Computed values

CdPo (cadmium polonide) in No. 216
functional: DFT-r2SCAN
shear modulus: 11 GPa
Young's modulus of elasticity: 31 GPa

hR24-tungsten triboride
functional: DFT-r2SCAN
crystal density: 9.83 g cm⁻³
energy relative to the most stable decomposition products: -24 meV atom⁻¹
E_coh: 6.93 eV atom⁻¹
total density of states (TDOS) at EF: 0.09 per eV per atom

Ba8Ta7TcO16N8 in No. 99
functional: DFT-HSE06
calculated energy band gap: 2.11 eV

HfAs2 in Pnma
functional: DFT-r2SCAN
crystal density: 9.66 g cm⁻³
energy relative to the most stable decomposition products: -29 meV atom⁻¹
E_coh: 4.88 eV atom⁻¹
total density of states (TDOS) at EF: 0.09 per eV per atom

Ca3Pt2Zn in No. 62, neutral V(Pt) center, Pt-rich limit
functional: DFT-r2SCAN
formation enthalpy: 2.01 eV

(021) Ag8Hg4Sn3TcSe16 surface in No. 8
functional: r2SCAN+rVV10
surface energy per unit area: 0.28 J/m²

Ag4Ir3Re(SO4)8 in No. 2
functional: DFT-r2SCAN
remark: the magnetic order is undecided
net magnetic moment μ: 0.04 Bohr magnetons per atom

Ti2ReB2 in P4/mbm, (201) surface
functional: RPBE
E_ads(O) from RPBE: -1.957 eV

BiGa35Se36 in P3m1
functional: HSE06+D3
E_f: -0.64 eV atom⁻¹

CaNi4C in No. 191
functional: DFT-r2SCAN
shear modulus: 61 GPa
Young's modulus of elasticity: 162 GPa

Sr3Fe3SbSi2O14 in P321
functional: DFT-HSE06
mean atomic volume: 13.5 A^3/atom

PbCN2 (lead cyanamide) in No. 62
functional: G0W0 with spin-orbit coupling
calculated energy band gap: 2.80 eV